Simulation summary

Q: What does r2SCAN with HSE06 band edges give for substitutional Co on the Zn site in AgZn2InS4 (I-42m) (remark: further charges may be stable)?
A: The number of unpaired spins in charge state 0 is 3.

Task: estimate the r2SCAN with HSE06 band edges result for substitutional Cr on the Mg site in Ba2MgB6O12 (R-3) (remark: further charges may be stable).
Answer: (3-/2-) triple acceptor level above the valence band 6.76 eV and (3-/2-) triple acceptor level below the conduction band 0.43 eV

Measurements on TaS3 (orthorhombic, C2221) find a band gap of 0.14 eV (Peierls (CDW) gap, low-temperature state below 215 K, resistivity vs temperature).
Q: What does r2SCAN+rVV10 give for TaS3 (C2/m)?
A: The calculated band gap is 0.00 eV.

Task: estimate the r2SCAN+rVV10 with HSE06 band edges result for a Bi-on-Te antisite defect in BiTeI (P21/m) (in equilibrium with the competing phases the host would decompose into) (remark: further charges may be stable).
Answer: ΔHf (EF = E_VBM + Eg/2) 0.70 eV

Q: What does r2SCAN+rVV10 give for a random solid solution of MgxZn1−xSe (x = 0.756) (F-43m)?
A: The average Mg–Se nearest-neighbor distance is 2.56 Å and the average Zn–Se nearest-neighbor distance is 2.47 Å.

Task: estimate the DFT-HSE06 result for a (110) slab of Mg(NH3)(H5BN)2 (P21/c) (outermost layer half a plane of H, subsurface half a plane of H, HB, 2 H (out of H2B), half a plane of N2H4, half a plane of H, half a plane of N2H4, B (out of H2B), half a plane of H, 2 H, 2 H, MgN2, half a plane of H and MgH2, from the bulk band edges).
Answer: electron affinity χ 0.81 eV

Task: estimate the r2SCAN+rVV10 with HSE06 band edges result for a Te-on-Cd antisite defect in ordered CdTe0.75S0.25 (Pmm2) (1a site at (0, 0, 0)).
Answer: ZPL energy for electron capture by the +1 charge state 0.79 eV, relaxation energy for electron capture in charge state +1 0.44 eV, average phonon energy for electron capture in charge state +1 14 meV and classical barrier for nonradiative electron capture in the +1 charge state 0.07 eV

Q: What does DFT-HSE06 give for a H interstitial defect in Bi2TeO6 (P21/c) (remark: further charges may be stable)?
A: The (1-/1+) transition level above the valence band is 3.17 eV and the (1-/1+) transition level below the conduction band is 1.74 eV.

Task: estimate the DFT-HSE06 result for substitutional F on the S site in AgHg2BS4 (Pmn21) (Wyckoff 4b, (x, y, z) = (0.21, 0.68, 0.58)).
Answer: (1-/1+) transition level above the valence band 1.36 eV and (1-/1+) transition level below the conduction band 0.28 eV

Task: estimate the RPA+ on HSE06's orbitals result for interstitial P (P_i) diffusion in θ-Al2O3 (q=+5) (remark: r2SCAN's barrier changed by +0.41 eV from the smaller supercell to the larger, so it may not be converged in the cell's size; In r2SCAN a form with the displaced host atom further from the guest, or the host further rearranged, lies up to 0.6 eV below the lowest compact form; r2SCAN's value in the smaller cell, where this and the later corrections are taken, differs from the larger cell's by 0.35 eV; this method missed its lab check).
Answer: [0 1 0] migration barrier 3.00 eV

Task: estimate the r2SCAN with HSE06 band edges result for Lu2WO6 (P212121) (remark: only lower bounds).
Answer: EC − EF at the n-type dopability limit 0.48 eV

Q: What does DFT-r2SCAN give for Ag migration by the interstitial mechanism in HfO2 (polar orthorhombic, charge +1) (remark: this method missed its lab check)?
A: The [0 0 1] migration barrier is 1.23 eV.